First-principles data

[B3LYP] CaSi2B2O8 (Pnma): theoretical least direct gap = 7.86 eV